Calculated properties

| Crystal | Symmetry | Functional | Stiffness coefficient c$_{11}$ [GPa] | Stiffness coefficient c$_{12}$ [GPa] | Stiffness coefficient c$_{13}$ [GPa] | Stiffness coefficient c$_{22}$ [GPa] | Stiffness coefficient c$_{23}$ [GPa] | Stiffness coefficient c$_{33}$ [GPa] |
|---|---|---|---|---|---|---|---|---|
| TaPt3 | Pmmn | DFT (r2SCAN) | 455 | 183 | 212 | 482 | 193 | 446 |